{"formula": "C in-diffusion at Mo(321) (stepped surface)", "case": "1.8 C atoms per nm², from the lowest-energy adsorption site to the lowest-energy subsurface site at depth ≤ 2.15 Å", "xc": "BEEF-vdW on rescaled rev-vdW-DF2 geometries", "ZPE-uncorrected overall barrier [eV]": 1.77}
{"formula": "wurtzite GaN", "sg": "P63mc", "case": "nitrogen vacancy, charge +3, atom: Ga with 3 N at 1.87 Å, 2.3 Å from the defect", "xc": "r²SCAN", "net Bader charge on Ga in the ground state [e]": 1.49, "shift in the QTAIM atomic charge of Ga from its value in the defect-free crystal [e]": -0.12}
{"formula": "SiO2(101) (α-cristobalite, single SiOH: 4.9 nm⁻²)", "case": "N atom (in C9H24N3Zr; bonded to 2 C and Zr; one of 3 alike) of the adsorbed product of the step O-H* + Zr(NEtMe)4 → O-Zr(NEtMe)3* + HNEtMe, coverage 0.61 × 10¹⁴ cm⁻²", "xc": "r²SCAN on r²SCAN+rVV10 geometries", "remark": "the product may have lower forms", "N Bader charge (ground state) [e]": -1.30, "final-state Bader charge of N, including the core-hole charge [e]": -1.21, "number of electrons gained by the adsorbate on core-hole formation from Bader analysis, which overestimates the charge transfer": 0.12, "range of initial-state N 1s core-level shifts among like atoms (max − min) [eV]": 0.29}
{"formula": "near-interface regular Si-Si bond in SiO2 on Si(001)", "case": "0.2 Å into the amorphous SiO2 from interface 2, total charge 0, reaction: Si-Si + NH3 → Si-NH2 + H-Si", "xc": "RPBE + transition-state theory with a kT/h prefactor", "remark": "one path at one site in one model; the bonds that change differ from those named; not checked against measurements", "log10(kf/s⁻¹) with zero-point energy correction at 125 °C": -21.8, "log10(kf/s⁻¹) with zero-point energy correction at 400 °C": -7.4, "log10 k_−1 (k_−1 in s⁻¹, reverse step, ZPE-corrected) at 125 °C": 5.0, "log10 k_−1 (k_−1 in s⁻¹, reverse step, ZPE-corrected) at 400 °C": 8.5}
{"formula": "B2 NiAl", "sg": "Pm-3m", "case": "Sn on Ni's site", "xc": "RPBE", "remark": "not checked against measurements", "trace of the relaxation volume tensor [Å³]": 15.9, "slope of the defect formation energy versus biaxial strain in the (001) plane (tensile positive) [meV/%]": -102, "strain derivative of the defect formation energy under uniaxial tension along [100] [meV/%]": -31}
{"formula": "fluorinated α-Al2O3(0001), with 15.3 F per nm²", "case": "reaction Al* + F* + C2H6(g) → Al(C2H5)* + HF(g) at a top Al atom (originally bonded to 3 O and 3 F), 1.37 nm² cell", "xc": "RPBE//r²SCAN+rVV10", "remark": "not checked against measurements", "ligand uptake energy (negative = exothermic) [eV]": 3.45}
{"formula": "β-Si3N4", "sg": "P63/m", "case": "vacancy-vacancy pair (V_Si–V_N), charge 0, spin 1/2, on the N site with 3 Si at a mean 1.73 Å, about Cs symmetry, nucleus: N with 2 Si at 1.62 to 1.63 Å, 3.06 Å from the atom with the most spin, mean of 2 alike", "xc": "r²SCAN on HSE06 geometries", "remark": "in a test radical the isotropic part was over 25% off the all-electron value", "isotropic hyperfine parameter A_iso of ¹⁴N [MHz]": 10.5, "¹⁴N anisotropic hyperfine constant b (A∥ = a + 2b) [MHz]": 4.05}
{"formula": "gaseous BBr3(SMe2)", "case": "name: tribromo(dimethyl sulfide)boron", "xc": "ωB97M-V without VV10//ωB97X-D3(BJ)", "molecular dipole moment [D]": 6.20}
{"formula": "the reaction Co(CO)(NO)* → Co(NO)* + CO* on Co/Si-terminated CoSi2(110)", "xc": "harmonic transition-state theory on r²SCAN+rVV10//rev-vdW-DF2", "remark": "the same calculation in rev-vdW-DF2 missed its lab check on barriers; the surface itself rearranges; the saddle is mainly another motion than the bond's breaking", "log10 k_fwd (s⁻¹) at 200 °C": 11.1, "log10 k_fwd (s⁻¹) at 300 °C": 11.3, "log10 k_fwd (s⁻¹) at 400 °C": 11.5, "common logarithm of the rate constant of the back reaction in s⁻¹ per site, at 300 °C and unit coverages": 5.5}
{"formula": "W(110) (clean surface)", "case": "bis(ethylcyclopentadienyl)ruthenium adsorbed on a full inhibitor layer of acetic acid (bound by AcOH → C2H3O2* + ½ H2; 7.4 per nm²), less one molecule per cell,, cell footprint 1.48 nm²", "xc": "r²SCAN+rVV10", "remark": "not checked against measurements", "non-dissociative adsorption energy (negative if bound) [eV]": -0.46}
{"formula": "monoclinic Al7BN8", "sg": "Cm", "case": "antimony replacing aluminum, atomically ordered alloy, substitution at the 4b Wyckoff site, 4 neighbouring N atoms, average site–N distance 1.90 Å", "xc": "DD-RSH-CAM", "transition level ε(0/2-) measured from the VBM [eV]": 5.00, "transition level ε(0/2-) measured down from the CBM [eV]": 0.91}
{"formula": "gaseous NCCHO", "case": "10 Pa in 100 Pa of N2", "xc": "unimolecular rate theory on PBE0-D3(BJ)", "remark": "the same calculation in ωB97M-V missed its lab check on main-group rates; faster routes may be missing", "log10 of the total first-order rate constant for one-step unimolecular decomposition, in s⁻¹, at 100 °C": -25.1, "log10 of the total first-order rate constant for one-step unimolecular decomposition, in s⁻¹, at 200 °C": -17.2, "log10 of the total first-order rate constant for one-step unimolecular decomposition, in s⁻¹, at 300 °C": -12.0, "log10 of the total first-order rate constant for one-step unimolecular decomposition, in s⁻¹, at 400 °C": -8.4, "T at which k_uni,tot = 0.01 s⁻¹ (one-step decomposition) [°C]": 725}
{"formula": "amorphous phase of InGaZnO4 (270 K/ps quench)", "case": "O atom (neighbours Ga at 1.86 Å (which has 5 O), Ga at 1.87 Å (3 O), Zn at 1.95 Å (5 O); 3.23 Å from the defect) at an O vacancy (charge 0; the missing O was bonded to 1 In, 2 Ga and 1 Zn; nearest metals Ga at 1.5 Å, Zn at 1.7 Å, Ga at 2.4 Å, In at 2.5 Å and In at 3.5 Å)", "xc": "LAK on r²SCAN geometries", "remark": "such values missed their lab check; a learned potential made the glass; the sign means little, as η is near 1", "¹⁷O C_Q [MHz]": 4.95, "η (EFG)": 0.93}
{"formula": "gas-phase bond fission of SiH3 yielding SiH2 + H", "xc": "CCSD(T)//ωB97X-D3(BJ)", "remark": "not checked against measurements", "BDE at 0 K [eV]": 2.93}
{"formula": "orthorhombic LaAuAl", "sg": "Pnma", "case": "structure optimized with r2SCAN, axes chosen so that a > c > b", "xc": "r²SCAN", "G/A (ballistic) across (111) [×10¹⁵ S/m²]": 0.417}
{"formula": "(10-10)-oriented 180° domain wall in BN with the wurtzite structure", "case": "IDB* boundary on {10-10}, -2% equibiaxial strain ⊥ c", "xc": "LDA on r²SCAN+rVV10 geometries", "remark": "not checked against measurements", "domain wall formation energy (DWE) [mJ/m²]": 955.6}
{"formula": "dissociative electron ionisation of an isolated Ti(O)H molecule into TiH⁺, atomic oxygen and 2 outgoing electrons", "xc": "CCSD(T)//ωB97X-D3(BJ)", "remark": "not checked against measurements; some of this molecule's thresholds have a large triples correction", "thermochemical threshold Eth(0 K) [eV]": 13.82}
{"formula": "the gas-phase reaction ScCl3(AsH3) → ScCl3 + AsH3", "xc": "ωB97M(2)//PBE0-D3(BJ)", "remark": "not checked against measurements", "enthalpy of bond dissociation at 298 K [kJ mol⁻¹]": 80.9}
{"formula": "dissociative electron attachment to gas-phase Si(CF3)F2 producing SiF2⁻ and CF3", "xc": "B2GP-PLYP-D3(BJ)//ωB97X-D3(BJ)", "remark": "not checked against measurements", "thermochemical threshold Eth(0 K) [eV]": 1.13}
{"formula": "Mo-site Sc in free-standing 2H-MoSe2 single layer", "xc": "rev-vdW-DF2", "lowest-energy charge state for a mid-gap Fermi level [e]": -1}
{"formula": "H interstitial in 2:1:2 (In:Ga:Zn) amorphous In-Ga-Zn oxide", "case": "mean over samples", "xc": "DD-PBE0 + transition-state theory with r²SCAN prefactors", "remark": "a learned potential made the glass; the activation energy is too high, to judge by measurements", "log D (base 10, D in cm²/s) at 100 °C with EF pinned at the CBM and trapping in the -1 charge state": -18.6, "log D (base 10, D in cm²/s) at 200 °C with EF pinned at the CBM and trapping in the -1 charge state": -14.9, "log D (base 10, D in cm²/s) at 300 °C with EF pinned at the CBM and trapping in the -1 charge state": -12.6, "log D (base 10, D in cm²/s) at 400 °C with EF pinned at the CBM and trapping in the -1 charge state": -10.9}
{"formula": "cyclo[C(C(CH3)2)CHCHC(CH2)CHCH](ads) + O(ads) → cyclo[C(C(CH2)(CH3))CHCHC(CH2)CHCH](ads) + OH(ads) on Ru(0001)", "xc": "harmonic transition-state theory on rev-vdW-DF2", "remark": "this method missed its lab check on barriers; the barrier may be too low, as DFT didn't follow the whole path", "log10 k_fwd (s⁻¹ per site, unit coverages) at 200 °C": -1.1, "log10 k_fwd (s⁻¹ per site, unit coverages) at 300 °C": 1.4, "log10 k_fwd (s⁻¹ per site, unit coverages) at 400 °C": 3.2, "common logarithm of the rate constant of the back reaction in s⁻¹ per site, at 300 °C and unit coverages": 2.8}
{"formula": "otherwise H-covered Ge(110)", "case": "band of the rock of PH2 bonded to Ge (one mode per cell) at the reacting site after the step PH3(g) → PH2* + H* (at two bonded surface atoms (bare Ge and bare Ge)), 1.4 nm² cell", "xc": "GGA-PBEsol", "remark": "not checked against measurements; the product may have lower forms", "IR band intensity per simulation cell (electric field along the surface normal) [km/mol]": 0.0}
{"formula": "an NbOI2-type monolayer of NbOBr2", "case": "at +1% biaxial strain, uniform polarization reversal at fixed lattice", "xc": "r²SCAN+rVV10", "remark": "not checked against measurements", "switching barrier [meV per 8-atom cell]": 39.72}
{"formula": "4H-SiC(0001) with each outermost Si capped by one OH", "case": "surface O atom (bonded to H and Si, and to Al of the adsorbate; donating an H bond to O; 0.1 Å above the adsorbate-free surface's top heavy atom) beside intact adsorbed AlMe2Cl, coverage 1.02 × 10¹⁴ cm⁻²", "xc": "r²SCAN+rVV10", "remark": "an idealized termination", "O–H bond length [Å]": 1.01, "O–Si bond length [Å]": 1.72, "O(surface)-Al(adsorbate) bond distance [Å]": 2.00, "d(H···O) of the donated H-bond [Å]": 1.70}
{"formula": "the gas-phase dissociation RhCp(CO)(SMe2)⁺ → RhCp(SMe2)⁺ + CO", "xc": "ωB97M-V//ωB97X-D3(BJ)", "remark": "not checked against measurements", "energy change on dissociation at 0 K [eV]": 1.61}
{"formula": "gaseous Sn(OH)", "case": "name: hydroxotin", "xc": "binary-encounter-Bethe (BEB) theory on Hartree-Fock orbitals with an ωB97M-V threshold", "remark": "not checked against measurements", "total electron-impact ionization cross section at 8 eV [Å²]": 0.341, "total electron-impact ionization cross section at 10 eV [Å²]": 0.900, "total electron-impact ionization cross section at 12 eV [Å²]": 1.44, "total electron-impact ionization cross section at 15 eV [Å²]": 2.35, "total electron-impact ionization cross section at 20 eV [Å²]": 3.71, "total electron-impact ionization cross section at 30 eV [Å²]": 5.29}
{"formula": "cubic In2O3", "case": "interstitial carbon (C_i) diffusion, path: the lowest for long-range travel, charge +4", "xc": "GGA-PBEsol", "remark": "a rival form or path lies close; not checked against measurements", "activation volume for migration (positive when the barrier increases with pressure) [Å³]": -1.4, "dE_m/dε for in-plane biaxial strain, (001) plane (ε > 0 in tension, min. over orientations) [meV/%]": -67, "rate of change of the diffusion barrier with equibiaxial tensile strain in the (001) plane, highest value over orientations [meV/%]": 67, "(∂Em/∂ε)_min over orientations, uniaxial stress along [110], tension positive [meV/%]": -48, "highest change in migration barrier per unit tensile strain over all orientations, uniaxial stress along [110] [meV/%]": 93}
{"formula": "carbon adatom layer on (110)-oriented tetragonal-phase MoSi2 with Mo/Si surface termination", "case": "1.25 nm² of surface per periodic cell", "xc": "rev-vdW-DF2", "work function of the adsorbate-covered surface at 0.8 per nm² [eV]": 4.65, "Bader net charge per adsorbed species (mean) at 0.8/nm² [e]": -2.11, "work function of the adsorbate-covered surface at 2.4 per nm² [eV]": 4.97, "Bader net charge per adsorbed species (mean) at 2.4/nm² [e]": -2.09, "work function of the adsorbate-covered surface at 4.0 per nm² [eV]": 5.28, "Bader net charge per adsorbed species (mean) at 4.0/nm² [e]": -2.05}
{"formula": "zinc-blende InP", "sg": "F-43m", "case": "O on P's site, in its lowest form at each charge", "xc": "DD-r²SCAN", "isotropic elastic dipole in charge state 0 (positive for lattice expansion) [eV]": -8.5}
{"formula": "polar o-HfO2 co-doped on the cation sublattice with Y (3.12%) and Nb (3.12%)", "case": "zero external stress, random alloy modelled by one Hf30YNbO64 SQS", "xc": "HSE", "remark": "not checked against measurements", "mean optical dielectric constant": 4.45}
{"formula": "gas-phase reaction AuMe(NH3) → AuMe + NH3", "xc": "a collision-limit estimate on CCSD(T)//PBE0-D3(BJ)", "remark": "not checked against measurements", "upper-bound log10 k(p→∞) at 200 °C, with k in s⁻¹": 4.0, "upper-bound log10 k(p→∞) at 300 °C, with k in s⁻¹": 6.3, "upper-bound log10 k(p→∞) at 400 °C, with k in s⁻¹": 7.9}